{"formula": "SbZr2(100) slab", "sg": "I4/mmm", "case": "10.2 Å thick film", "xc": "r2SCAN", "vacuum work function [eV]": 3.56}
{"formula": "Ga3PAs2", "case": "(010) film, about 10 Å thick ({10-10} on the underlying hexagonal axes)", "xc": "PBEsol", "ionization energy [eV]": 4.90}
{"formula": "EuH2C2O6", "sg": "Amm2", "case": "B substituting for C (site 1 of 3), 1 in 8", "xc": "r2SCAN", "net spin magnetisation per cell [μ_B]": 25, "largest atomic spin magnetic moment [μ_B]": 6.054}
{"formula": "Cu3P2Y(001) slab", "sg": "C2/m", "case": "12.7 Å thick film", "xc": "r2SCAN", "remark": "doubtful: it includes the strain energy of another functional's geometry", "surface formation energy [J/m2]": 0.98}
{"formula": "MnO6Ti2Zn", "sg": "R3", "xc": "r2SCAN", "largest atomic spin magnetic moment [μ_B]": 4.237}
{"formula": "Ca2GeS4(001) slab", "sg": "Fddd", "case": "11.3 Å thick film", "xc": "LDA", "remark": "doubtful: it includes the strain energy of another functional's geometry", "surface formation energy [J/m2]": 0.54}
{"formula": "Co2Hf5Pt", "sg": "Fmmm", "xc": "r2SCAN+SOC", "near-Fermi-level density of states (DOS, window half-width ≈ 0.4 eV) [states/eV per atom]": 0.965}
{"formula": "tetragonal BaO3Ti", "sg": "P4mm", "case": "Mg on the Ti site, 25% Mg substitution", "xc": "TPSS", "net spin magnetisation per cell [μ_B]": 2, "largest atomic spin magnetic moment [μ_B]": 0.172}